DFT results

r²SCAN gives MnCaSb2 in P4/nmm a mass density of 5.38 g/cm3, a ΔE vs. competing phases of -20 meV per atom, a cohesive energy of 3.29 eV atom⁻¹ and an electronic DOS g(E_F) of 0.16 per eV per atom. Experimentally, MnCaSb2 (SrZnSb2 type, Pnma) has a density of 5.43 g/cm³ (single crystal, X-ray density, X-ray diffraction). revTPSS predicts that Tl3Ba in P63/mmc has a mass density of 9.68 g/cm3 and an electronic DOS g(E_F) of 0.56 per eV per atom. r²SCAN gives Pd3Mn2 in Cmmm a mass density of 9.63 g/cm3, a ΔE vs. competing phases of 13 meV per atom, a cohesive energy of 4.24 eV atom⁻¹ and an electronic DOS g(E_F) of 0.34 per eV per atom. r²SCAN gives InRhPr in P-62m a mass density of 8.73 g/cm3, a ΔE vs. competing phases of 7 meV per atom and an electronic DOS g(E_F) of 0.74 per eV per atom. r²SCAN+rVV10 gives Re2VO9 in P4/ncc a mass density of 6.02 g/cm3, a ΔE vs. competing phases of 17 meV per atom and a cohesive energy of 5.80 eV atom⁻¹. r²SCAN predicts that Pt2MnTi in P4/mmm has a mass density of 13.82 g/cm3, a ΔE vs. competing phases of 18 meV per atom, a cohesive energy of 5.68 eV atom⁻¹ and an electronic DOS g(E_F) of 0.74 per eV per atom. r²SCAN gives Ni5Mn in Cmmm a mass density of 8.78 g/cm3, a ΔE vs. competing phases of 7 meV per atom, a cohesive energy of 4.53 eV atom⁻¹ and an electronic DOS g(E_F) of 0.63 per eV per atom. r²SCAN predicts that AgBr2Cl in P21/m has a mass density of 4.47 g/cm3 and a cohesive energy of 2.01 eV atom⁻¹. r²SCAN+rVV10 predicts that AlCd2AgS4 in I-42m has a mass density of 4.41 g/cm3, a ΔE vs. competing phases of 0 meV per atom and a cohesive energy of 3.58 eV atom⁻¹. r²SCAN predicts that ThBC in P4122 has a mass density of 9.29 g/cm3, a ΔE vs. competing phases of -24 meV per atom, a cohesive energy of 7.16 eV atom⁻¹ and an electronic DOS g(E_F) of 0.33 per eV per atom. As measured, it has a density of 9.47 g/cm³ (from unit cell). r²SCAN gives Li3AuBi in R3m a mass density of 7.57 g/cm3, a ΔE vs. competing phases of 110 meV per atom, a cohesive energy of 2.53 eV atom⁻¹ and an electronic DOS g(E_F) of 0.29 per eV per atom. r²SCAN predicts that CuAg2SbS4 in I-4 has a mass density of 4.90 g/cm3, a ΔE vs. competing phases of 12 meV per atom and a cohesive energy of 3.22 eV atom⁻¹. r²SCAN gives AlVO4-type aluminum phosphate a mass density of 3.30 g/cm3, a ΔE vs. competing phases of 39 meV per atom and a cohesive energy of 5.88 eV atom⁻¹. Experimentally, AlPO4 (phase not stated) has a density of 2.6 g/cm³ (298 K). r²SCAN gives Al5FeHo in P4/mmm a mass density of 4.88 g/cm3, a ΔE vs. competing phases of 27 meV per atom and an electronic DOS g(E_F) of 0.28 per eV per atom. r²SCAN gives hcp iron a mass density of 7.62 g/cm3, a ΔE vs. competing phases of 168 meV per atom, a cohesive energy of 4.50 eV atom⁻¹ and an electronic DOS g(E_F) of 1.04 per eV per atom. When Fe (P63/mmc) is measured, the density is 8.28 g/cm³ (ϵ (hcp), 300 K, high-pressure phase, extrapolated to zero pressure). When Fe (bcc, Im-3m) is measured, the cohesive energy is 99.5 kcal/mol, or 4.31 eV per atom (heat of sublimation). r²SCAN+U gives FeLi2RbO3 in Cmcm a mass density of 3.81 g/cm3 and a ΔE vs. competing phases of 111 meV per atom. r²SCAN predicts that Ti4ON3 in Pm-3m has a mass density of 5.44 g/cm3, a ΔE vs. competing phases of 59 meV per atom, a cohesive energy of 6.59 eV atom⁻¹ and an electronic DOS g(E_F) of 0.47 per eV per atom. r²SCAN+rVV10 gives SnAg2SeS2 in Cmc21 a mass density of 5.26 g/cm3, a ΔE vs. competing phases of 40 meV per atom and a cohesive energy of 3.39 eV atom⁻¹. r²SCAN gives ZrHf2N4 in I-42d a mass density of 10.98 g/cm3, a ΔE vs. competing phases of 83 meV per atom and a cohesive energy of 7.14 eV atom⁻¹. r²SCAN+rVV10 gives CsAg2Cl3 in Immm a mass density of 4.58 g/cm3, a ΔE vs. competing phases of 7 meV per atom and a cohesive energy of 3.07 eV atom⁻¹. r²SCAN predicts that GaZn3Sr4H4 in Pmm2 has a mass density of 3.94 g/cm3, a cohesive energy of 2.38 eV atom⁻¹ and an electronic DOS g(E_F) of 0.307 per eV per atom. r²SCAN gives CuY2CsS4 in Cmcm a mass density of 4.29 g/cm3, a ΔE vs. competing phases of -7 meV per atom and a cohesive energy of 4.98 eV atom⁻¹. GGA-PBEsol gives Mo6BaS8 in R-3 a mass density of 5.71 g/cm3, a ΔE vs. competing phases of 2 meV per atom and an electronic DOS g(E_F) of 0.66 per eV per atom. r²SCAN+rVV10 predicts that Ga2Sr3O6 in I4/mmm has a mass density of 5.59 g/cm3, a ΔE vs. competing phases of 3 meV per atom and a cohesive energy of 5.35 eV atom⁻¹. r²SCAN+rVV10 gives α-selenium dioxide a mass density of 4.24 g/cm3, a ΔE vs. competing phases of -198 meV per atom and a cohesive energy of 3.55 eV atom⁻¹. When SeO2 (P42/mbc) is measured, the density is 4.161 g/cm³ (downeyite, X-ray). r²SCAN gives lithium aluminum selenide in Pna21 a mass density of 3.42 g/cm3, a ΔE vs. competing phases of -101 meV per atom and a cohesive energy of 3.82 eV atom⁻¹. r²SCAN+rVV10 predicts that half-Heusler RuTaSb has a mass density of 11.61 g/cm3, a ΔE vs. competing phases of -118 meV per atom and a cohesive energy of 6.40 eV atom⁻¹. r²SCAN gives RuNi2Sc6 in Immm a mass density of 4.77 g/cm3, a ΔE vs. competing phases of 20 meV per atom, a cohesive energy of 4.79 eV atom⁻¹ and an electronic DOS g(E_F) of 0.78 per eV per atom. r²SCAN gives Hf2N2S in P-3m1 a mass density of 9.73 g/cm3, a ΔE vs. competing phases of 15 meV per atom and a cohesive energy of 7.03 eV atom⁻¹. r²SCAN+rVV10 gives Zn8Se7S in F-43m a mass density of 5.22 g/cm3, a ΔE vs. competing phases of 5 meV per atom and a cohesive energy of 3.06 eV atom⁻¹. r²SCAN gives Th2LaSi6 in I41/amd a mass density of 6.81 g/cm3, a ΔE vs. competing phases of 19 meV per atom, a cohesive energy of 5.50 eV atom⁻¹ and an electronic DOS g(E_F) of 0.52 per eV per atom. r²SCAN predicts that Cd3RhNa in Cmmm has a mass density of 6.62 g/cm3, a cohesive energy of 1.99 eV atom⁻¹ and an electronic DOS g(E_F) of 0.476 per eV per atom.